Calculated properties

## Ti4NbCo5 (No. 123), pressure: 12 GPa
DFT (r2SCAN) results
spin polarisation near the Fermi level: 33.17 %

## VNb2WSe8 (No. 25)
HSE06+D3(BJ) results
remark: doubtful
spin polarisation near the Fermi level: -18.16 %

## TiIrCoCu (No. 216)
hybrid DFT (HSE06) results
remark: doubtful
spin polarisation near the Fermi level: -72.28 %

## Y3CoZn2 (P4/mmm)
optPBE-vdW results
spin polarisation near the Fermi level: -9.78 %
largest spin moment on one atom: 0.886 μB
magnetocrystalline anisotropy (positive for an easy axis): 0.004 meV/atom
magnetocrystalline anisotropy per volume (positive for an easy axis): 0.032 MJ/m³
orbital moment of the most magnetic element: 0.061 μB

## Ca3RuO6 (No. 12), lattice parameters set to Ba3RuO6 values
DFT (r2SCAN) results
spin polarisation near the Fermi level: 99.96 %
largest spin moment on one atom: 1.446 μB

## PtFe6Ni7 (P4/mmm), at 3 GPa
DFT (PBEsol) results
spin polarisation near the Fermi level: -29.77 %
largest spin moment on one atom: 2.583 μB

## TiMoReS6 (No. 156)
LAK results
remark: doubtful
spin polarisation near the Fermi level: 68.54 %

## MnFe3CoNi3 (No. 44), lattice parameters set to MnFe3PtNi3 values
DFT (PBEsol) results
remark: doubtful
spin polarisation near the Fermi level: -34.77 %